Q: What does TASK give for a Si dangling bond (backed by three Si) near the interface of SiO2 on Si(001) under 1.5% biaxial tension (0.9 Å into the Si from interface 2) (remark: one site in one model; shallow levels aren't counted)?
A: The ground-state charge state in the p-type limit (EF at the Si VBM) is 0.00 e and the q at EF = E_CBM of Si is -1 e.

Task: estimate the HSE06 hybrid DFT result for F on O's site in amorphous InGaZnO4 of low density (5.53 g/cm³) (at an O site originally bonded to Ga at 1.91 Å, Zn at 2.01 Å, Zn at 2.03 Å, Zn at 2.19 Å) (remark: a learned potential made the glass; not checked against measurements; one site in one model).
Answer: (−/+) thermodynamic transition level below the conduction band edge -0.47 eV

Q: What does ωB97X-D3(BJ) give for the gas-phase reaction Si(CH3)3(N(CH3)2) + Si(OH)3(Si(OH)3) → Si(CH3)3(Si(OH)3) + Si(OH)3(N(CH3)2) (second reactant: a molecular model of an oxygen vacancy, which is an Si-Si bond; surface modeled: silica)?
A: The Si-Si distance (new bond in the first product) is 2.32 Å, the Si-Si Mayer bond order (new bond in the first product) is 0.89, the Hirshfeld atomic charge of the silicon at the reaction centre in the first product is 0.29 e, the new Si–N bond length in the second product is 1.70 Å, the second-product Mayer bond order for the newly created Si–N bond is 1.18 and the Hirshfeld atomic charge of Si in the second reaction product is 0.54 e.

Task: estimate the ωB97X-D3(BJ) result for the transition state for the gas-phase protolysis reaction WOCl4 + HI → WOCl3I + HCl (singlet path).
Answer: W···Cl separation in the bond undergoing cleavage 2.55 Å, MBO of the breaking W–Cl bond 0.56, H···I separation in the bond undergoing cleavage 1.95 Å, MBO of the breaking H–I bond 0.41, interatomic distance R(W-I) of the incipient bond 2.95 Å and Mayer bond index for the forming W-I bond 0.59

Task: estimate the transition-state theory on ωB97M-V//r2SCAN+rVV10 result for the etch step (*Si)(*SiH)SiF2 + H2O(g) → (*Si)SiF2(OH) + *SiH2 (H2O breaking the Si-Si chain bond; once the site has reacted with 1 HF) on Si(110) with every top Si atom bearing a single H (1.25 nm² cell) (remark: r2SCAN+rVV10 missed its lab check on barriers).
Answer: log10 of the rate in s⁻¹ at which a free site reacts over the barrier with the gas at 1 Torr, 25 °C -18.2, log10 of the rate in s⁻¹ at which a free site reacts over the barrier with the gas at 1 Torr, 250 °C -9.6, log10 of the rate in s⁻¹ at which a free site reacts over the barrier with the gas at 1 Torr, 600 °C -4.9, base-10 logarithm of the forward rate constant in s⁻¹ at 25 °C, with the adsorbed state as the initial state -12.1 and base-10 logarithm of the forward rate constant in s⁻¹ at 250 °C, with the adsorbed state as the initial state -2.4

Task: estimate the r2SCAN+rVV10 result for NF3 on unpassivated, bare Ti(0001) (coverage 0.84 per nm², intact) (remark: this method missed its lab check; the slab's magnetism is unchecked; the slab's magnetism is probably much exaggerated; at best metastable, as a reacted form is lower in r2SCAN+rVV10).
Answer: E_ads (negative for stable adsorption) -0.30 eV

Q: What does BEEF-vdW on rescaled rev-vdW-DF2 geometries give for substitutional Cu at the Nb site 4.1 Å below the Si-terminated NbSi2(10-12) surface (remark: the same calculation in rev-vdW-DF2 missed its lab check on pure metals)?
A: The ΔE_sub (Cu from Cu(s), Nb to Nb(s)) is 3.36 eV.

Task: estimate the rev-vdW-DF2 result for NH-covered Si/Ti-terminated C54-TiSi2(131) (a < b < c setting) (1.11 nm² cell) (remark: not checked against measurements; the surface itself rearranges).
Answer: ΔEf per adsorbate at 10.9 nm^-2 vs. NH3(g) and H2(g), mean -0.65 eV, ΔEf per adsorbate at 12.7 nm^-2 vs. NH3(g) and H2(g), mean -0.58 eV, ΔEf per adsorbate at 14.5 nm^-2 vs. NH3(g) and H2(g), mean -0.49 eV and ΔEf per adsorbate at 16.3 nm^-2 vs. NH3(g) and H2(g), mean -0.42 eV

Task: estimate the HSE06 hybrid DFT result for polar orthorhombic (Pca21) Hf0.5Zr0.5O2 with In on 12.5% of the cation sites and compensating vacancies on 3.12% of the O sites (stress-free, one quasi-random Hf14Zr14In4O62 cell) (remark: not checked against measurements).
Answer: orientationally averaged ε∞ 4.45

Q: What does r2SCAN+rVV10 on rev-vdW-DF2 geometries give for an ordered monolayer of C6H6O (R-OH → RO* + ½ H2, R = phenyl) on (111) face of bare copper (5.21 molecules per nm², 2 per cell) (remark: not checked against measurements)?
A: The monolayer formation energy per molecule from the uncoated substrate and the vapor (negative values favorable) is -0.60 eV and the work function of the surface without the monolayer is 4.97 eV.

Task: estimate the scalar-relativistic r2SCAN result for an isolated Y⁰–I⁰ atom pair (lowest electronic state found, spin-unrestricted).
Answer: ⟨S²⟩ value at R = 0.8 Å 0.00, ⟨S²⟩ value at R = 0.9 Å 0.00, ⟨S²⟩ value at R = 1 Å 0.00, ⟨S²⟩ value at R = 1.1 Å 0.00, ⟨S²⟩ value at R = 1.2 Å 2.01 and ⟨S²⟩ value at R = 1.3 Å 2.23

Task: estimate the rev-vdW-DF2//r2SCAN+rVV10 result for the ligand transfer F* + SiCl2(CH3)2 → Cl* + SiFCl(CH3)2, which hands Cl to a top Si atom (originally bonded to 3 O and 1 F) on α-cristobalite SiO2(101) with 4.9 F atoms per nm² (1.63 nm² cell) (remark: r2SCAN+rVV10 missed its lab check on barriers).
Answer: energy barrier from the adsorbed state 1.83 eV, TS energy relative to separated reactants 1.50 eV, reverse activation energy from the adsorbed products 1.69 eV and overall activation energy with desorption included, taken as the largest climb from any state to a later one 1.83 eV

Task: estimate the LAK on r2SCAN geometries result for an O atom (bonded to 2 In, 1 Ga and 1 Zn; 3.82 Å from the defect) at an O vacancy holding two H (charge 0; as two H on metals; the missing O was bonded to 3 In and 1 Zn; nearest metals In at 2.1 Å, Zn at 2.3 Å, In at 2.5 Å, In at 2.6 Å and Zn at 3.4 Å) in non-crystalline In–Ga–Zn oxide with [In]:[Ga]:[Zn] = 1:1:2 (remark: such values missed their lab check; a learned potential made the glass; includes a lasting rearrangement of the glass).
Answer: ¹⁷O quadrupolar coupling constant C_Q -2.99 MHz

Q: What does r2SCAN on r2SCAN+rVV10 geometries give for a surface O atom (bonded to 2 Zr, and to Zr of the adsorbate; 0.4 Å below the adsorbate-free surface's top heavy atom) beside the adsorbed product of the step (O)2Zr(C5H5)(NMe2)* + H2O → (O)2Zr(C5H5)(OH)* + HNMe2 (earlier: ZrCp(NMe2)3 binds at O-H and loses NMe2 as HNMe2, then the grafted group loses NMe2 as HNMe2 to another O-H) on hydroxylated monoclinic ZrO2(-111), with 4.5 bridging OH per nm² (coverage 0.75 per nm²) (remark: the product may have lower forms)?
A: The net Bader charge of the oxygen atom in the ground state is -1.31 e and the q_Bader(O) with the core hole (hole charge included) is -0.81 e.

Q: What does HSE06 hybrid DFT give for the Cl interstitial in 1T-HfS2 (space group P-3m1, trigonal) (with the pure elements as reservoirs) (remark: a lower state may be missing; not checked against measurements)?
A: The E_f(q = -1, EF = E_VBM) is 2.78 eV.

Task: estimate the r2SCAN + Boltzmann transport with a constant mean free path result for trigonal Cu4 Na1 S4 (space group P-3m1, trigonal) (r2SCAN structure) (remark: this method missed its lab check; so anisotropic that a polycrystal's value can lie far from the mean; numerically unsure, as it hardly conducts in one direction).
Answer: 295 K Hall concentration (unsigned, from the mean Hall coefficient) 0.799 ×10²² cm⁻³

Q: What does CCSD(T)//PBE0-D3(BJ) give for the gas-phase reaction AuMe(C2Me2) → AuMe + butyne (C2Me2: 2-butyne, butyne: 2-butyne)?
A: The bond strength as the dissociation enthalpy at T = 298 K is 111.3 kJ mol⁻¹.

Task: estimate the r2SCAN+rVV10 result for polar orthorhombic (Pca21) ZrO2 with Lu on 6.25% of the cation sites and Nb on 6.25% of the cation sites (stress-free, one quasi-random Zr28Lu2Nb2O64 cell).
Answer: V per cation 33.90 Å3 and d_polar, anion average, referenced to fluorite sites 0.288 Å

Task: estimate the PBE0-D3(BJ)//ωB97X-D3(BJ) result for the exchange reaction SiF4(g) + Zn(C2H5)2(g) → SiF3CH2CH3(g) + Zn(C2H5)F(g) (remark: not checked against measurements).
Answer: H(products) − H(reactants) at 298 K 7.1 kJ mol⁻¹

Q: What does r2SCAN+rVV10 give for the (10-10)-plane 180° domain wall of wz-LiI (the zigzag inversion boundary IDB*, at -3% biaxial strain across the polar axis) (remark: this method missed its lab check)?
A: The lattice expansion perpendicular to the wall plane is 5 pm.

Task: estimate the HSE06 hybrid DFT result for an O vacancy in the interfacial region of orthorhombic Hf0.5Zr0.5O2(100) on amorphous SiO2 (4.5 Å into the orthorhombic Hf0.5Zr0.5O2 from interface 1, at a site bonded to 2 Hf + 1 Zr) (remark: one site in one model; this method missed its lab check).
Answer: U_eff = E(q+1) + E(q−1) − 2E(q) at q = +1 0.20 eV

Task: estimate the rev-vdW-DF2 result for the reaction cyclo[C(C)CCC(CC)CHCH]* → cyclo[C(C)CCC(C)CHCH]* + C* on Ru(10-15) (remark: this method missed its lab check).
Answer: forward activation barrier from the adsorbed reactant 1.59 eV

Q: What does r2SCAN+rVV10//rev-vdW-DF2 give for SiF2 surface species on a Mo3Si(110) slab with silicon termination (remark: the same calculation in rev-vdW-DF2 missed its lab check on binding energies)?
A: The Gibbs free energy change on adsorption (harmonic) at 200 °C and 10 Pa is -1.03 eV, the Gibbs free energy change on adsorption (harmonic) at 300 °C and 10 Pa is -0.78 eV and the Gibbs free energy change on adsorption (harmonic) at 400 °C and 10 Pa is -0.53 eV.

Q: What does ωB97M-V/SMD//B3LYP-D4 give for the aqueous oxidation of the Si-Ge bond of Si(GeH3)2F-GeH3 (a cluster model of SiGe) by H2O2 (3 further explicit waters, etchant at 1 mol/L, multistep oxidation) (remark: this method missed its lab check; ωB97M-V's barriers for Ge and SiGe are far above those from measured etch rates)?
A: The gas-phase electronic term ΔE‡_gas of the Gibbs energy of activation at 25 °C is 45.6 kJ mol⁻¹, the continuum solvation contribution to the Gibbs energy of activation at 25 °C is -7.6 kJ mol⁻¹, the ΔZPE‡ at 25 °C is -1.8 kJ mol⁻¹, the thermal enthalpy correction to ΔG‡ (excluding ZPE) at 25 °C is 0.3 kJ mol⁻¹ and the contribution of the entropy of activation to ΔG‡ at 25 °C (−TΔS‡) is 52.8 kJ mol⁻¹.

Task: estimate the B2GP-PLYP-D3(BJ)//ωB97X-D3(BJ) result for electron-impact ion-pair formation from gas-phase GaCl(NH2) giving Ga(NH2)⁺ and Cl⁻ (remark: not checked against measurements).
Answer: thermochemical onset at 0 K 7.43 eV

Q: What does transition-state theory with Eckart tunneling on PBE0-D3(BJ)//ωB97X-D3(BJ) give for the gas-phase proton-transfer reaction Ni(CH2CHCH2)2 + N2H4 → Ni(CH2CHCH2)(NH2NH) + CH3CHCH2 (remark: the same calculation in ωB97M-V missed its lab check on rates)?
A: The base-10 logarithm of the limiting high-pressure rate constant k∞ in cm³ molecule⁻¹ s⁻¹ at 100 °C is -21.5, the base-10 logarithm of the limiting high-pressure rate constant k∞ in cm³ molecule⁻¹ s⁻¹ at 200 °C is -20.0, the base-10 logarithm of the limiting high-pressure rate constant k∞ in cm³ molecule⁻¹ s⁻¹ at 300 °C is -18.9 and the base-10 logarithm of the limiting high-pressure rate constant k∞ in cm³ molecule⁻¹ s⁻¹ at 400 °C is -18.2.

Q: What does r2SCAN+rVV10 give for monoclinic (P21/c) HfO2 with Sr on 3.12% of the cation sites and compensating vacancies on 1.56% of the O sites (clamped to the polar phase's (001) plane at -3% biaxial strain, in its own lowest orientation, one quasi-random Hf31SrO63 cell) (remark: not checked against measurements)?
A: The computed bandgap (counting any defect levels) is 4.4 eV.

Q: What does HSE06 hybrid DFT give for vanadium (V, which isn't a vacancy) on Si's site in 4H-SiC (space group P63mc) (on the quasi-cubic site of Si, net spin 1 μB at charge 0 and 2 μB at charge -1)?
A: The acceptor ionization energy (−/0) is 1.96 eV and the (−/0) thermodynamic transition level below the conduction band edge is 1.18 eV.

Task: estimate the transition-state theory on rev-vdW-DF2//r2SCAN+rVV10 (no better than guessing on published processes) result for the initial uptake of SiH4 with no inhibitor on bare Si(100), with buckled dimers (p(2×2)) versus amorphous Si3N4 with 4.3 NH2 and 4.3 NH per nm² (precursor at 10 Pa) (remark: this method missed its lab check on sticking probabilities; first steps on ideal surfaces, not a film's selectivity; one patch of a glass that a learned potential made; the limits are for a further step that takes 1 s or no time; the slab has a lower form; this approach missed its lab check on selectivity; uptake on Si3N4 may be too low).
Answer: log10(uptake rate on bare Si / uptake rate on Si3N4) at 600 °C (lower bound) 6.4 and upper bound of log₁₀ of the uptake rate on bare silicon relative to Si3N4 at 600 °C 7.9

Task: estimate the r2SCAN on r2SCAN+rVV10 geometries result for a C atom (in C2H6N; bonded to 3 H and N; C-N 1.46 Å) of reacted SiMe2(NMe2)2 (split into C4H12NSi (on Hf and O) and C2H6N (on Hf)) on bare monoclinic HfO2(-111) (coverage 0.76 per nm²) (remark: other products may be lower).
Answer: net Bader charge of the carbon atom in the ground state 0.33 e, q_Bader(C) with the core hole (hole charge included) -0.76 e and Bader electron gain ΔN of the adsorbate in response to core ionization (overestimates the transferred charge) 0.19

Task: estimate the HSE06+D3(BJ) result for Cl on S's site near the interface of amorphous HfO2 on monolayer MoS2 (1.3 Å into the monolayer MoS2 from interface 1) (remark: one site in one model; a lower electronic state wasn't relaxed; includes a wider rearrangement of the stack; a broken-symmetry spin state; its depth differs with its charge; this method missed its lab check).
Answer: -2/-3 transition energy above the valence-band top of single-layer MoS2 1.95 eV

Task: estimate the HISS result for molecular O2 trapped interstitially in an amorphous In/Ga/Zn oxide, In:Ga:Zn = 10:1:1 (at a site beside a void where it rests at charge 0 as a triplet O2 molecule, with O bonded to no metal, and O bonded to no metal) (remark: a learned potential made the glass; not checked against measurements, and a related check on crystals missed; one site in one model; includes a lasting rearrangement of the glass).
Answer: U_eff 0.32 eV